DFT results

Sr3Ca4 (I4/mmm); PET-MAD-S 1.6 (machine-learned potential) (remark: doubtful: it relaxed to a cell whose proportions differ from the given one's by over 8%); lowest zone-centre optic mode frequency (negative when imaginary): 50.08 cm-1
La3ZnIn2 (P-3m1); DFT-PBEsol; lowest zone-centre optic mode frequency (negative when imaginary): 38.04 cm-1
CsSnFBr2 (P21/m); PET-MAD-S 1.6 (machine-learned potential); lowest zone-centre optic mode frequency (negative when imaginary): -27.54 cm-1
LaRhGe (I41md); PET-OMAD-S (machine-learned potential) (remark: doubtful: it relaxed to a cell whose proportions differ from the given one's by over 8%); lowest zone-centre optic mode frequency (negative when imaginary): 41.17 cm-1